Simulation summary

Formula  Symmetry  Functional  Remark  Energy difference ΔE with respect to the Pca21 phase [meV atom⁻¹]
ZrSe2  P42/nmc, #137  SCAN  doubtful: it includes the strain energy of another functional's geometry  137.8
rutile HfO2  P42/mnm  PBE  -  -4.38